Q: What does HSE06 + spin-orbit coupling give for negative charge carriers (e⁻) in LaTeF (#194)?
A: The absolute Seebeck coefficient S(T = 300 K) at doping level N = 1e+18 cm⁻³ is -332 μV/K, the absolute Seebeck coefficient S(T = 300 K) at doping level N = 1e+19 cm⁻³ is -152 μV/K and the absolute Seebeck coefficient S(T = 300 K) at doping level N = 1e+20 cm⁻³ is -42 μV/K.